DFT results

process H₂O₂ + Hf(OH)₃(OHfF₂(OH)) → HfF₂(OH)(OOH) + Hf(OH)₄ in the aqueous phase, undissociated molecules at 1 mol/L in pure water, no explicit solvent / LC-ωPBE-D3(BJ)/SMD//B3LYP-D4 (remark: checked against only a few measurements) / Gibbs free energy of reaction at 25 °C: 10.9 kJ/mol
baddeleyite-type hafnium oxide, complex of a tantalum-on-hafnium substitution and a magnesium-on-hafnium substitution (TaHf–MgHf), charge 0, spin 1/2, about C1 symmetry, nucleus: Ta with 7 O at 1.88 to 2.27 Å, part of the defect, 3.72 Å from the atom with the most spin / DD-PBE0 on HSE06 geometries (remark: transition-metal guests' couplings missed their lab check; this charge is never the stable one; the isotropic part lacks core polarization) / tantalum-181 axial hyperfine constant (A∥ − a)/2: -0.10 MHz
diamond cubic silicon, complex of the manganese interstitial and gold at a substitutional site (Mnᵢ–Au_Si), in its lowest form at each charge / hybrid DFT (HSE06) / defect relaxation volume in charge state -1 at E_F = E_VBM: 13.0 Å^3 / relaxation volume for q = -1, E_F at the CBM: 15.8 Å^3 / rate of change of the formation energy with equibiaxial tensile strain in (001), charge -1, Fermi level at the top of the valence band: -100 meV/% / rate of change of the formation energy with uniaxial-stress tensile strain along [110], q = -1, Fermi energy at the valence band edge, lowest value over orientations: -53 meV/% / maximum strain derivative of the defect formation energy over orientations, uniaxial tension along [110], charge state -1, Fermi level at the VBM: -40 meV/%
HfO2/SiO2 on Si0.75Ge0.25(001) strained to Si, C on Si's site with added H (charge -1; 3.0 Å into the Si0.75Ge0.25 from the Si0.75Ge0.25/SiO2 interface at the channel's upper face; nearest its centre are C at 0.6 Å, H at 0.6 Å and Si at 2.1 Å) in a stack / PBEsol on HSE06 geometries (remark: atoms' shifts narrowly missed their lab check; one small model of the interface; the alloy is an ordered stand-in) / defect-induced initial-state Ge 2p core-level shift for one atom 3.8 Å from the defect center: -0.27 eV / defect-induced initial-state Si 2p core-level shift for one atom 3.8 Å from the defect center: -0.23 eV / defect-induced initial-state Si 2p core-level shift for one atom 3.9 Å from the defect center: -0.41 eV / defect-induced Si 2p BE shift without final-state effects (one atom 4.0 Å from the defect center, lower signed value of the 2 site types there): -0.56 eV / initial-state Si 2p core-level shift (CLS) in binding energy due to the defect for a single atom at 4.0 Å from its centre (higher in value of 2 inequivalent sites there): -0.42 eV / average initial-state Si 2p BE shift due to the defect for 2 atoms 4.1 Å from its center: -0.56 eV
ordered Hf₀.₅Zr₀.₅O₂ (P2₁), lithium-on-zirconium substitution (LiZr), an ordered alloy / r2SCAN with HSE06 band edges (remark: the host's gap may be too narrow; the carriers probably lie mostly on the host's atoms) / (2+/+) CTL above the VBM: 0.81 eV / (2+/+) CTL below the CBM: 4.89 eV / (+/-) CTL above the VBM: 1.19 eV / (+/-) CTL below the CBM: 4.51 eV / (-/3-) CTL above the VBM: 1.57 eV / (-/3-) CTL below the CBM: 4.14 eV
molybdenum disilicide (I4/mmm), vacancy-mediated migration of chromium, on Mo's site, paired with a vacancy of Mo, rich limits set by the pure elements or spontaneous vacancies, ignoring other compounds / PBEsol on r2SCAN geometries (remark: the same calculation in r2SCAN missed its lab check; may not be converged with the cell's size; an upper bound; diffusion in real samples may be far faster) / diffusion activation energy at the equilibrium vacancy concentration under Mo-rich conditions: 10.04 eV / diffusion activation energy at the equilibrium vacancy concentration under Si-rich conditions: 8.24 eV
a-Ga₂O₃, one Ar atom, at one cell's lowest site, centred 2.26 Å from the nearest atom of the undisturbed glass, closest contact Ar to O 2.68 Å / rev-vdW-DF2 on r2SCAN+rVV10 geometries (remark: not checked against measurements; a learned potential made the glass; bonds of the glass change) / incorporation energy relative to the isolated gas species (negative if bound): 1.14 eV
palladium silicide (P6̄2m), hafnium-on-silicon substitution (HfSi), the lowest of the inequivalent sites, rich limits set by the pure elements or spontaneous vacancies, ignoring other compounds / DFT (r2SCAN) (remark: not checked against measurements) / defect formation energy of dissolved Hf, Pd-rich chemical potentials, bulk Hf reference: -1.80 eV / defect formation energy of dissolved Hf, Si-rich chemical potentials, bulk Hf reference: 0.28 eV
adsorption of Si₂H₆ on bare hexagonal La₂O₃(0001), coverage 0.83 per nm², intact / r2SCAN+rVV10 (remark: at best metastable, as a reacted form is lower in r2SCAN+rVV10; some Bader basins are ill defined) / total Bader charge summed over the adsorbate atoms, net of nuclear charge: 0.08 e
a shorted capacitor of wurtzite AlN (0001) between Ti-ended TiN(111) electrodes, 8 cation planes thick, rock-salt TiN strained to fit the film, abrupt single-domain model, with 1/3 N removed for each outermost cation at its top interface, polarized away from the top interface / PBEsol on r2SCAN+rVV10 geometries (remark: not checked against measurements; includes any change in the interface's reconstruction) / energy change from the stoichiometric interface (relative to N2 at 0 K, uncorrected): 3.46 eV per N removed
gas-phase ligand exchange Ru(Me-amd)2(CO)2 + BCl3 → Ru(Me-amd)Cl(CO)2 + BCl2N(C(CH3)(NCH3))(CH3), Me-amd: N,N'-dimethylacetamidinate / ωB97M-V//ωB97X-D3(BJ) (remark: not checked against measurements) / enthalpy of the singlet transition state for step 1 of 2 relative to the separated reactants at 298 K: -79.1 kJ/mol
amorphous Ga-Zn oxide (Ga:Zn = 1:5), O atom (bonded to 4 Zn; 3.20 Å from the defect) at an O vacancy holding two H (charge +2; as one H on metal and a hydroxyl; the missing O was bonded to 4 Zn; nearest metals Zn at 1.9 Å, Zn at 1.9 Å, Zn at 2.3 Å, Zn at 2.9 Å and Zn at 3.1 Å) / HSE06 on r2SCAN geometries (remark: such values missed their lab check; a learned potential made the glass) / ¹⁷O C_Q: 2.07 MHz
Sb-substituted InGaZnO₄ (R3m, 11.1% of the Ga sublattice, 1.4×10²¹ cm⁻³), crystal with Ga and Zn in separate layers, periodic array of neutral dopants, at the undoped r2SCAN lattice, site symmetry m, no spin-orbit coupling / HSE06 on r2SCAN geometries (remark: not checked against measurements; another form is close in energy, and other methods may prefer it; the conduction band edge is ill-defined) / E(lowest split CBM level, doped) − E_CBM(undoped): -1.208 eV / unfolded spectral weight of the lowest component of the split conduction band minimum: 55 % / doping-induced energy shift of the second level from the bottom of the split CB edge manifold: 0.813 eV / spectral weight of the second-lowest level of the split conduction band edge: 44 %
Rh (Fm-3m), cleavage through a sheet of interstitial H in the (111) plane, 8.0 H per nm² or 1 per 2 primitive cells of the plane, neutral cell, cut between atomic planes 2.19 Å apart / DFT (r2SCAN) / ideal work of separation (rigid, fully separated): 3.705 J m⁻²
ordered Mg₀.₁₂₅Zn₀.₈₇₅Se (F4̄3m), scandium-on-zinc substitution (ScZn), an ordered alloy, on the 4b site with 4 Se neighbours at a mean 2.47 Å / DFT (r2SCAN) / d_min(Sc–Se), q = 0: 2.65 Å / Sc displacement from the ideal lattice site, charge state 0: 0.01 Å
NH₂/NH-terminated β-Si₃N₄(0001) (6.0 and 6.0 nm⁻², respectively), reaction Ta-N-H* + AlMe3 → Ta-N-AlMe2* + CH4 (next cycle's ligand exchange; following N-H* + TaCl5 → N-TaCl4* + HCl and then N-TaCl4* + NH3 → N-TaCl3(NH2)* + HCl and then N-TaCl3(NH2)* + NH3 → N-TaCl2(NH2)2* + HCl and then N-TaCl2(NH2)2* + NH3 → N-TaCl(NH2)3* + HCl and then N-TaCl(NH2)3* + NH3 → N-Ta(NH2)4* + HCl; the grafted Ta is bonded to one NH of the surface), 1.50 nm² cell / HSE06-D3(BJ)//r2SCAN+rVV10 (remark: not checked against measurements) / reactant adsorption energy (negative if bound): -1.74 eV / E(separated products) − E(separated reactants): -2.31 eV / reaction energy from separated reactants to separated products at the most favorable site found: -2.38 eV / energy of the adsorbed products relative to the separated reactants, prior to desorption: -2.42 eV / energy change on desorption of the product molecule (adsorbed → gas): 0.11 eV
CuAu-I ordered In₀.₅Ga₀.₅As, complex of a missing arsenic atom and a zinc-on-gallium substitution (VAs–ZnGa), In and Ga in alternate (001) planes (the real alloy is mostly random), charge +2, atom: In with 3 As at 2.57 to 2.58 Å, 3.1 Å from the defect / PBEsol ΔSCF on r2SCAN geometries (remark: such values missed their lab check, which had only other elements; one k-point can split like atoms by about 0.3 eV; less sure, as charge may have moved towards the hole) / ΔE_B(In 3d) relative to the perfect crystal: 0.90 eV
clean Mo(110) surface, band of the in-plane vibration of H bonded to three Mo (the highest in wavenumber of 3 such; 2 modes per cell) at the reacting site after the step SiH2* → SiH* + H* (earlier: SiH4 dissociates at its bond to H, then the fragment gives H to the face), 1.1 nm² cell / r2SCAN+rVV10 (remark: such values missed their lab check in r2SCAN+rVV10; the product may have lower forms) / harmonic band position averaged over modes with intensities as weights: 931 1/cm / harmonic frequency of the deuterated isotopologue (D replacing H): 660 1/cm
clean bixbyite In₂O₃(111) surface, etch step CCl4(g) → CCl3 (near the surface, with no covalent bond to it) + Cl (on 2 In), where the CCl3 is held as a cation (CCl4 breaking its C-Cl bond), 1.78 nm² cell / HSE06-D3(BJ)//r2SCAN+rVV10 (remark: not checked against measurements) / reactant adsorption energy (negative if bound): -0.86 eV / E(product) − E(separated reactants): -0.18 eV
reaction Cu(dmap)2* → Cu(CH₃N(CH₃)CH₂CH(CH₂)O)(dmap)* + H* on Al-terminated θ-CuAl₂(001) precovered with 2.7 CH₃CH(CH₂)CH₃ per nm², 1.83 nm² cell, dmap: 1-dimethylamino-2-propoxide / harmonic transition-state theory on r2SCAN+rVV10//rev-vdW-DF2 (remark: the same calculation in rev-vdW-DF2 missed its lab check on clean surfaces' barriers; the surface itself rearranges; the layer rearranges into a higher form than its reference, and a lower one may exist; the search may have missed a lower arrangement of the layer; any barrier to entering the layer is left out; may be too fast, as any rise to the separated fragments isn't counted) / base-10 logarithm of the reaction probability per incident gas molecule at 300 °C, if not blocked by the layer: 0.0
polar orthorhombic HfO₂ (space group Pca2_1) with 6.25% of the cations replaced by Y and 3.12% by Mo, stress-free, one quasi-random Hf29Y2MoO64 cell / r2SCAN+rVV10 (remark: not checked against measurements) / bulk modulus (Voigt–Reuss–Hill average): 214 GPa / polycrystalline shear modulus in the Hill approximation: 114 GPa
amorphous gallium zinc oxide (Ga:Zn = 1:2 in atomic ratio) with interstitial hydrogen, 156-atom sample no. 6 / DD-PBE0 + transition-state theory with r2SCAN prefactors (remark: a learned potential made the glass; the activation energy is too high, to judge by measurements) / effective activation energy of defect diffusion, charge state +1, 100 to 400 °C: 1.10 eV / log10 of the Arrhenius prefactor of the diffusivity in cm²/s for charge +1 between 100 and 400 °C: -1.2
rock-salt magnesium oxide, nickel-on-magnesium substitution (NiMg), charge -1, spin 1/2, about D2h symmetry, nucleus: O with 5 Mg at 1.99 to 2.09 Å and 1 Ni at 2.23 Å, 2.23 Å from the atom with the most spin, mean of 2 alike / r2SCAN on HSE06 geometries / ¹⁷O quadrupolar coupling constant C_Q: -0.30 MHz / site spin magnetisation (Voronoi-cell integration): 0.008 electrons
reaction Al(C2H5)2(EtCp)* → Al(C2H5)2* + (EtCp)* on Al-terminated NiAl(100) / harmonic transition-state theory on r2SCAN+rVV10//rev-vdW-DF2 (remark: the same calculation in rev-vdW-DF2 missed its lab check on barriers; an adsorbate's ring lies on the surface, and has nearly left its metal) / log10(k_1/s⁻¹), forward step, T = 200 °C: 6.9 / log10(k_1/s⁻¹), forward step, T = 300 °C: 8.1 / log10(k_1/s⁻¹), forward step, T = 400 °C: 8.9